CdHgSe2Te2Zn2 (space group Pm, monoclinic), 1 + 1 superlattice by Stillinger-Weber (force field) → volume 28 Å³ per atom
AlGaPAs (space group Pmm2), 3 + 3 superlattice by MACE-MPA-0 (machine-learned potential) → volume 22 Å³ per atom
AgCu2Pt (space group P4/mmm, tetragonal) by GGA-PBEsol → volume 14 Å³ per atom
MoNbS2Se2 (space group Cm, monoclinic), 1 + 1 superlattice by optB88-vdW → volume 20 Å³ per atom
Co2Cu4NiPt (space group P4mm, tetragonal), 2 + 2 superlattice by GGA-PBE → volume 12 Å³ per atom
BiCuPdSn (space group P3m1, trigonal) by GGA-PBEsol → volume 20 Å³ per atom
ZrTaCP (space group P4/mmm) by GGA-PBEsol → volume 14 Å³ per atom
MnSTe (space group P2/m, monoclinic) by rev-vdW-DF2 → volume 21 Å³ per atom